We ran r2SCAN+D4 on a (101) slab of SiSe (Pnma) and found that its ionization potential is 4.32 eV.
We ran DFT-r2SCAN on TaRu2 (Pnma) and found that its shear modulus is 120 GPa and its Young's modulus is 314 GPa.
When CdAs2 (P6_3/mmc) is calculated with optB86b-vdW, the density is 6.49 g/cm³, the energy above competing phases is 137 meV/atom and the states at Fermi level is 0.40 per eV per atom. As measured, CdAs2 (tetragonal, I4122) has a density of 5.64 g/cm³.
When MgSeO3 (Pnma) is calculated with the Bethe-Salpeter equation for an X-ray absorption spectrum (on r2SCAN's bands) (remark: at one of O's 2 sites), the cross-section at the first peak of the O K edge by the Bethe-Salpeter equation is 2.95 Mb.
We ran AMSET without the carriers' screening of phonons (r2SCAN's bands fitted to HSE06's, with spin-orbit coupling) on Ga4SiSb2Se (I-42m) and found that its mobility of holes at 600 K by AMSET is 131 cm²/(V s), its peak power factor with holes at 600 K by AMSET is 32.3 μW/(cm K²), its Seebeck coefficient with 10¹⁹ holes per cm³ at 600 K by AMSET is 324 μV/K, its peak figure of merit with holes at 600 K for an assumed lattice is 0.92, its mobility of holes at 600 K by AMSET along the second-best axis is 142 cm²/(V s) and its rate at which polar phonons scatter holes in the pure crystal at 600 K is 29.2 per ps.
When Y5W2O12 (C2/m) is calculated with r2SCAN+U, the volume is 13.2 Å³ per atom.
We ran DFT-r2SCAN on Hf2Se (P-3m1) and found that its net magnetic moment is 0.00 μB per atom.
We ran AMSET without the carriers' screening of phonons (r2SCAN's bands fitted to HSE06's, with spin-orbit coupling) on CuZn2AlTe4 (I-42m) and found that its mobility of holes at 900 K by AMSET is 30 cm²/(V s), its peak power factor with holes at 900 K by AMSET is 23.0 μW/(cm K²), its Seebeck coefficient with 10¹⁹ holes per cm³ at 900 K by AMSET is 424 μV/K, its peak figure of merit with holes at 900 K for an assumed lattice is 1.09, its mobility of holes at 900 K by AMSET along the second-best axis is 29 cm²/(V s) and its rate at which polar phonons scatter holes in the pure crystal at 900 K is 98.1 per ps.
When Bi4Te5S (R-3m) is calculated with optB86b-vdW, the net magnetic moment is 0.00 μB per atom.
We ran DFT-r2SCAN on the (101) surface of HfTiIr (I4mm) and found that its surface energy is 2.34 J/m².
We ran DFT-r2SCAN on AgCuCdGeSe4 (I-4) and found that its density is 5.65 g/cm³, its energy above competing phases is 7 meV/atom and its cohesive energy is 3.12 eV/atom.
When Mg2MnF6 (P4_2/mnm) is calculated with r2SCAN+U+rVV10, the bulk modulus is 105 GPa.
We ran DFT-r2SCAN on Pd5Ag2Sb (I4/mmm) and found that its formation energy is -0.25 eV per atom.
When CaSeO4 (I41/a) is calculated with a thermal average over PBEsol's bands (fitted to HSE06's), the electrons' conductivity mass on HSE06's bands is 0.549 mₑ.
When HfTe4 (P4/mcc) is calculated with DFT-r2SCAN (remark: without scattering by electrons; metallic, and in good metals electrons carry most of the heat; the lattice part leaves out scattering by electrons, so may be too high), the electronic thermal conductivity by Wiedemann Franz at 300 K is 9.30 W/(m K), the lattice thermal conductivity along a at 300 K by the Boltzmann equation in r2SCAN is 2.45 W/(m K), the lattice thermal conductivity along b at 300 K by the Boltzmann equation in r2SCAN is 2.45 W/(m K), the lattice thermal conductivity along c at 300 K by the Boltzmann equation in r2SCAN is 4.01 W/(m K), the mean lattice thermal conductivity with one isotope of each element at 300 K by the Boltzmann equation in r2SCAN is 3.00 W/(m K) and the lattice thermal conductivity in its best direction at 300 K by the Boltzmann equation in r2SCAN is 4.01 W/(m K).
When SrNi4Sn2 (I4/mcm) is calculated with r2SCAN+rVV10, the bulk modulus is 116 GPa.
We ran anisotropic Eliashberg theory in r2SCAN on Sr3Cu4Ge4 (Immm) and found that its superconducting temperature by anisotropic Eliashberg theory in r2SCAN is 0.3 K.
We ran DFT-r2SCAN on Y3Zr2N4 (C2/m) and found that its bulk modulus is 160 GPa.
We ran the Bethe-Salpeter equation (on r2SCAN's bands) on scheelite ZrGeO4 and found that its binding energy of the lowest singlet exciton by the Bethe-Salpeter equation is 0.725 eV, its height of the lowest singlet exciton above the lowest triplet is 92.8 meV, its best-polarised oscillator strength of the first bright exciton is 2.6 per nm³, its total oscillator strength of the first bright exciton is 1.75 per nm³, its separation of the lowest singlet from the first that isn't dark is 0.000 meV and its height of the first bright exciton above the lowest singlet is 0.000 meV.
We ran DD-RSH-CAM with spin-orbit coupling on orthorhombic CaSnO3 and found that its calculated excess of the least direct gap over the band gap by DD-RSH-CAM is 0.00 eV.
We ran DFT-r2SCAN on the (001) surface of Mg2Pd6P (Immm) and found that its surface energy is 1.36 J/m².
When LuBeGe (P-6m2) is calculated with isotropic Eliashberg theory in r2SCAN, the superconducting temperature by isotropic Eliashberg theory in r2SCAN is 0.1 K.
When the (111) surface of Sr2CuSi3 (Fmmm) is calculated with DFT-r2SCAN, the work function is 3.04 eV.
When Sc6AsSe5 (C2/m) is calculated with DFT-r2SCAN, the shear modulus is 48 GPa and the Young's modulus is 121 GPa.
We ran Meep, on r2SCAN+U with the gap of HSE06 on Fe11O12 (P-1) and found that its wire-grid extinction ratio at 365 nm is 3.8 dB and its wire-grid transmittance at 365 nm is 88 %.
When Al2GeS (I-42d) is calculated with the Bethe-Salpeter equation for an X-ray absorption spectrum (on r2SCAN's bands), the cross-section at the first peak of the S K edge by the Bethe-Salpeter equation is 0.27 Mb.
When MnGaGe (P4/nmm) is calculated with DFT-r2SCAN, the mean ε2 of the transitions between bands from 800 to 2500 nm is 29.2, the mean absorption of a small sphere in water from 700 to 1350 nm is 4.6 μm² per μm³ and the mean absorption of a small sphere in water from 400 to 700 nm is 12.0 μm² per μm³.
We ran Boltzmann equation in r2SCAN+rVV10, with Sb's mass set to 74.9 on BaCaMgSb2 (Cmc2_1) (temperature: 300, mass of: Sb, mass: 74.9) and found that its mean lattice thermal conductivity at 300 K by the Boltzmann equation in r2SCAN, with one element's mass changed is 2.04 W/(m K), its lattice thermal conductivity in its best direction at 300 K by the Boltzmann equation in r2SCAN, with one element's mass changed is 2.55 W/(m K), its lattice thermal conductivity in its worst direction at 300 K by the Boltzmann equation in r2SCAN, with one element's mass changed is 1.77 W/(m K), its ratio of the best direction's lattice thermal conductivity to the worst's at 300 K by the Boltzmann equation in r2SCAN, with one element's mass changed is 1.43, its mean lattice thermal conductivity with one isotope of each element at 300 K by the Boltzmann equation in r2SCAN, with one element's mass changed is 2.06 W/(m K) and its mean width of the phonons, as a share of their frequency, at 300 K by the Boltzmann equation in r2SCAN, with one element's mass changed is 1.46 %.
We ran DFT-HSE06 on K3Ag(SCN)4 (P2_1/c) and found that its calculated band gap is 4.83 eV.
We ran DFT-r2SCAN on a (100) slab of Mn2Fe5Al (I4/mmm) and found that its work function is 4.10 eV.
When a (20-1) slab of TlSeS (C2) is calculated with r2SCAN+rVV10, the surface energy is 0.32 J/m².
We ran DFT-PBEsol on BaCuBi (P6_3/mmc) (wavelength: 555, thickness: 200) (remark: only rough, in a semimetal) and found that its ratio of the second-greatest to the greatest of the three principal plasma energies is 1.